Calculated properties

scalar-relativistic ωB97M-V predicts that an isolated Ga⁰–W⁰ atom pair (lowest electronic state found, relative to the separate atoms) (remark: not checked against measurements) has an energy relative to the separated atoms at R = 0.35 Å of 7993.5 eV, an energy relative to the separated atoms at R = 0.4 Å of 5402.4 eV, an energy relative to the separated atoms at R = 0.45 Å of 3785.8 eV, an energy relative to the separated atoms at R = 0.5 Å of 2721.1 eV, an energy relative to the separated atoms at R = 0.6 Å of 1445.2 eV and an energy relative to the separated atoms at R = 0.7 Å of 787.2 eV.
scalar-relativistic r2SCAN gives an isolated Li⁰–Cl⁰ atom pair (lowest electronic state found, relative to the separate atoms) (remark: not checked against measurements) an energy relative to the separated atoms at R = 0.05 Å of 10454.7 eV, an energy relative to the separated atoms at R = 0.07 Å of 6681.1 eV, an energy relative to the separated atoms at R = 0.1 Å of 3984.5 eV, an energy relative to the separated atoms at R = 0.125 Å of 2810.2 eV, an energy relative to the separated atoms at R = 0.15 Å of 2085.2 eV and an energy relative to the separated atoms at R = 0.2 Å of 1279.0 eV.
scalar-relativistic ωB97M-V predicts that an isolated Ar⁰–Fe⁰ atom pair (lowest electronic state found, relative to the separate atoms) (remark: not checked against measurements) has an energy relative to the separated atoms at R = 1.1 Å of 46.22 eV, an energy relative to the separated atoms at R = 1.2 Å of 31.08 eV, an energy relative to the separated atoms at R = 1.3 Å of 20.97 eV, an energy relative to the separated atoms at R = 1.4 Å of 14.19 eV, an energy relative to the separated atoms at R = 1.5 Å of 9.705 eV and an energy relative to the separated atoms at R = 1.6 Å of 6.737 eV.
scalar-relativistic LDA predicts that an isolated B⁰–Ti⁰ atom pair (lowest electronic state found, relative to the separate atoms) (remark: not checked against measurements) has an energy relative to the separated atoms at R = 0.8 Å of 53.44 eV, an energy relative to the separated atoms at R = 0.9 Å of 29.43 eV, an energy relative to the separated atoms at R = 1 Å of 15.87 eV, an energy relative to the separated atoms at R = 1.1 Å of 8.024 eV, an energy relative to the separated atoms at R = 1.2 Å of 3.421 eV and an energy relative to the separated atoms at R = 1.3 Å of 0.596 eV.
scalar-relativistic PBE0 gives an isolated pair of neutral Cr and Zr atoms (lowest electronic state found, relative to the separate atoms) (remark: not checked against measurements) an energy relative to the separated atoms at R = 2 Å of -0.749 eV.
scalar-relativistic r2SCAN predicts that an isolated pair of neutral Ni and Pt atoms (lowest electronic state found, relative to the separate atoms) (remark: not checked against measurements; lacks spin-orbit coupling, which matters here) has an energy relative to the separated atoms at R = 1.6 Å of 5.153 eV, an energy relative to the separated atoms at R = 1.8 Å of -0.836 eV and an energy relative to the separated atoms at R = 2 Å of -2.856 eV.
scalar-relativistic MP2 gives an isolated Tl⁰–Pb⁰ atom pair (lowest electronic state found, relative to the separate atoms) (remark: not checked against measurements; lacks spin-orbit coupling, which matters here) an energy relative to the separated atoms at R = 1.2 Å of 179.6 eV, an energy relative to the separated atoms at R = 1.3 Å of 117.1 eV, an energy relative to the separated atoms at R = 1.4 Å of 75.80 eV, an energy relative to the separated atoms at R = 1.5 Å of 49.07 eV, an energy relative to the separated atoms at R = 1.6 Å of 31.65 eV and an energy relative to the separated atoms at R = 1.8 Å of 12.71 eV.
scalar-relativistic CCSD(T) gives an isolated Rh⁰–Cs⁰ atom pair (lowest electronic state found, relative to the separate atoms) (remark: not checked against measurements) an energy relative to the separated atoms at R = 1.5 Å of 26.02 eV, an energy relative to the separated atoms at R = 1.6 Å of 15.37 eV, an energy relative to the separated atoms at R = 1.8 Å of 4.121 eV, an energy relative to the separated atoms at R = 2 Å of -0.212 eV and an energy relative to the separated atoms at R = 2.2 Å of -1.517 eV.